Simulation summary

Q: What does r²SCAN give for BaSrAlNbO6 (I4/mmm)?
A: The density is 5.874 g/cm³, the mean distance to the nearest neighbour is 2.112 Å, the lattice constant a is 5.620 Å, the lattice constant c is 15.78 Å, the mean distance from Sr to its 12 nearest neighbours is 2.808 Å and the mean distance from Ba to its 12 nearest neighbours is 2.812 Å.

Q: What does GFN1-xTB (tight binding) give for ordered Al₀.₆Ga₀.₄P₀.₈Sb₀.₂ (Cm, no. 8)?
A: The volume is 22.5 Å³/atom.

Q: What does PBEsol give for ordered Cs₀.₂₅Rb₀.₇₅F (Pm3̄m, no. 221)?
A: The mean electron effective mass is 0.45 m_e.

Q: What does LDA give for the (010) surface of α-ZrSi (Pnma) (7.6 Å film) (remark: doubtful: it includes the strain energy of another functional's geometry)?
A: The surface energy is 2.10 J/m2.

Task: estimate the vdW-DF result for neutral interstitial Li (Liᵢ) in rhombohedral lanthanum chromite (30-atom cell, from the pure elements) (remark: doubtful: it includes the strain energy of another functional's geometry).
Answer: formation energy 3.00 eV

Q: What does HSE06@PBE give for Zn₅MgO₆ (P31m, no. 157)?
A: The calculated smallest direct gap is 2.857 eV.

Task: estimate the BLYP result for a neutral Pd vacancy in Cs2PdCl4 (P4/mmm) (28-atom cell).
Answer: net spin moment of the cell 1.999 μB and largest spin moment on one atom 0.277 μB

Task: estimate the PET-OMat-S (machine-learned potential) result for Zn₄Ni₃Cu (I4/mmm, no. 139).
Answer: shear modulus (Hill average) 55.38 GPa, Young's modulus (Hill average) 146.8 GPa, highest zone-centre vibration of the computed cell 257.7 cm⁻¹, energy of mixing from CuZn and NiZn in the P4/mmm structure -1.471 meV/atom, Poisson's ratio (Hill average) 0.325 and longitudinal speed of sound in a polycrystal 5.011 km/s